Calculations on antiperovskite La3InN (space group Pm-3m) with r2SCAN+rVV10 yield an energy of formation of -1.10 eV per atom.
Calculations on a neutral missing W atom (site 2 of 3) in GeSi₇TaW₃ (space group Cm, monoclinic) (36-atom cell) with DFT (PBE) yield a density of states within about 0.4 eV of the Fermi level of 0.231 states/eV per atom.
With DFT (PBEsol), we obtain for a neutral Yb vacancy in CrB-type YbSi (space group Cmcm) (32-atom cell) (remark: doubtful: the average over energy may be far from the value at the Fermi level itself, and can even change the other way) a density of states within about 0.4 eV of the Fermi level of 5.956 states/eV per atom.
With DFT (PBEsol), we obtain for the (10-10) face of vanadium monoselenide (VSe) (space group P6₃/mmc, hexagonal) (15.8 Å film) a calculated band gap of 0.00 eV.